1. cubic TbH$_{3}$: DFT (PBE) (remark: 4f moments left out) magnetization M 0.00 μ_B/atom
2. V$_{6}$BAs$_{2}$ in P$\bar{6}$2m, No. 189: DFT (PBEsol) magnetization M 0.00 μ_B/atom
3. MgV$_{11}$H$_{8}$ in P4/mmm, No. 123: DFT (PBE) magnetization M 0.00 μ_B/atom
4. BPS3 in R-3: r2SCANh magnetization M 0.00 μ_B/atom
5. NbZn in P4/mmm, No. 123: r2SCAN meta-GGA magnetization M 0.00 μ_B/atom
6. AlMoF$_{6}$ in R$\bar{3}$, No. 148: r2SCAN meta-GGA magnetization M 0.38 μ_B/atom
7. Na$_{3}$N in Fm$\bar{3}$m, No. 225: r2SCAN meta-GGA magnetization M 0.00 μ_B/atom
8. Th2SeS3 in P21/m: rev-vdW-DF2 magnetization M 0.00 μ_B/atom
9. Li2TiO3 in Cmcm: DFT (PBE) magnetization M 0.00 μ_B/atom
10. Ac2NiMnO6 in I4/m: r2SCAN+U magnetization M 0.50 μ_B/atom
11. Sr$_{2}$Sm$_{2}$Zr$_{3}$F$_{22}$ in C2/m, No. 12: PBE0 (remark: 4f moments left out) magnetization M 0.00 μ_B/atom
12. IrCuGe$_{4}$ in I4/mcm, No. 140: r2SCAN meta-GGA magnetization M 0.00 μ_B/atom